bare Pt(111) slab, reaction Ru(C6H6)(chd) → C12H13Ru* + H* (by C-H scission; Ru(C6H6)(chd) = (benzene)(1,3-cyclohexadiene)ruthenium), 1.07 nm² cell | optB88-vdW//r2SCAN+rVV10 (remark: r2SCAN+rVV10 missed its lab check on barriers; its electronic state is in doubt; the saddle may be that of another motion) | saddle-point energy relative to the isolated reactants -0.95 eV
the reaction Ti(C2H4)(CH3)Cl2* → Ti(CH3)Cl2* + C2H4* on Al-terminated γ-TiAl(110) | optB88-vdW//rev-vdW-DF2 (remark: the same calculation in rev-vdW-DF2 missed its lab check) | activation barrier relative to the adsorbed reactant 0.61 eV
the reaction MoF6* → MoF5* + F* on Mo(110) precovered with 10.7 H per nm², 1.12 nm² cell | harmonic transition-state theory on rev-vdW-DF2 (remark: this method missed its lab check on clean surfaces' barriers; the barrier may be too low, as DFT didn't follow the whole path; no saddle was found on the path; may be too fast, as any rise to the separated fragments isn't counted) | log10 of the unblocked reaction probability per gas-surface encounter at 300 °C (no blocking by the layer) 0.0
sinoite (disilicon dinitride oxide), carbon-vacancy pair (C_N–V_O), charge 0, spin 1/2, about C1 symmetry, nucleus: Si with 2 N at 1.76 to 1.77 Å and 1 C at 1.84 Å, 1.84 Å from the atom with the most spin | r2SCAN on HSE06 geometries (remark: the isotropic part lacks core polarization) | isotropic part of the ²⁹Si hyperfine tensor 37.8 MHz | axial component b of the ²⁹Si hyperfine tensor (A∥ = a + 2b) 1.16 MHz
one Rh atom on defect-free freestanding single-layer 1T-HfS2 | HSE06+rVV10 on r2SCAN+rVV10 geometries (remark: not checked against measurements) | E_b for penetration through the sheet, from the landing site 2.47 eV
SiH2(NHtBu)2 adsorbed on α-quartz SiO2(0001) with 9.7 geminal silanols per nm², coverage 0.70 per nm², intact | HSE06-D3//r2SCAN+rVV10 (remark: the same calculation in r2SCAN+rVV10 missed its lab check) | adsorbate binding energy E_b (more negative = stronger binding) -0.91 eV
bare Ge(100) in the p(2×2) buckled-dimer reconstruction, surface Ge atom (bonded to 4 Ge, and to Mo of the adsorbate; 1.8 Å below the adsorbate-free surface's top heavy atom) beside the adsorbed product of the step MoO2Cl2 → MoO2Cl* + Cl*, coverage 0.78 per nm² | HSE06 ΔSCF on r2SCAN+rVV10 geometries (remark: its lab check passed, but had no case like this; a 3p hole stands in for the 3d one; the product may have lower forms) | E_B(Ge 3d5/2) (adsorbate-free surface E_vac = 0, calibrated to one experimental line) 33.85 eV | Ge 3d5/2 chemical shift referenced to the substrate's own Ge 3d5/2 line 0.02 eV
free-standing (101) slab of polar orthorhombic (Pca21) HfO2 with 8 cation layers, polar axis c, with 3 × (O added as a peroxide) on each face per 36 Å² cell | r2SCAN+rVV10 (remark: not checked against measurements; it may have no barrier to the lower form; only metastable) | cation interlayer distance d_7,8, counted from the positive polar face 1.771 Å
aqueous conversion of [Cu(C5H5N)(H2O)2]⁺ (distorted T-shaped, singlet, ligand bound by 1 ring N) to [Cu(C5H5N)(H2O)3]⁺ (tetrahedral, singlet, ligand bound by 1 ring N), balanced by liquid water; ligand, in any protonation state: pyridine | ωB97M-V/SMD//B3LYP-D4 with no outer waters (remark: not checked against measurements) | Gibbs energy change under standard-state conditions at 25 °C 7.8 kJ mol⁻¹
bare (100) face of W, one impact of a neutral 25 eV He atom, incident along the normal, on a line that passes 1.29 Å from W at the top and 1.64 Å from W at the top, slab at 0 K, depths below the host's highest atom, negative above it | r2SCAN molecular dynamics (remark: one trajectory, not a mean) | shortest projectile–atom distance in the 61.2 fs snapshot 3.55 Å
cubic elemental ruthenium in Fm-3m, No. 225, in tension along [111], other stresses relaxed | r²SCAN | volume change at 1% tensile strain 0.6 % | volume change at 2.5% tensile strain 1.6 %
Si on the Rh site at the coincidence interface between RhAl(110) and O-terminated α-quartz SiO2(0001), one solute atom per 1.25 nm², matched at 10:6 surface cells, rotated by 0°, SiO2 strained by 0.9% and -1.1% | GGA-PBEsol (remark: not checked against measurements; an idealized interface, with no sites tried inside the SiO2; the partner has distorted) | minimum segregation energy over all sites, relative to a substitutional site in bulk RhAl (negative if bound) -6.19 eV
dissociative electron attachment to gas-phase TiOI yielding O⁻ and TiI | r2SCAN-D4//ωB97X-D3(BJ) (remark: not checked against measurements) | minimum energy thermochemically required for the reaction at 0 K 5.63 eV
removal of one hydrogen atom from an isolated TaH2Cl molecule to leave TaHCl | CCSD(T)//ωB97X-D3(BJ) (remark: not checked against measurements; a ground state's spin is unsure) | BDE at 0 K 3.22 eV
elementary step HCOOH* → COOH* + H* on F-covered Ir(111) with 11.6 preadsorbed F atoms per nm², 1.03 nm² cell | optB88-vdW//rev-vdW-DF2 (remark: not checked against measurements) | reaction energy with each species adsorbed separately -0.18 eV
beta-Si3N4 in P63/m, Ge on Si's site next to interstitial H, charge 0, spin 1/2, about Cs symmetry, nucleus: N with 3 Si at 1.74 Å, 3.61 Å from the atom with the most spin | PBEsol on HSE06 geometries (remark: this charge is never the stable one) | isotropic ¹⁴N hfcc 1.50 MHz | nitrogen-14 anisotropic hyperfine parameter (A∥ − a)/2 0.97 MHz | ¹⁴N quadrupole coupling constant e²qQ/h -2.16 MHz | N↑ − N↓ in the atom's Voronoi cell 0.026 electrons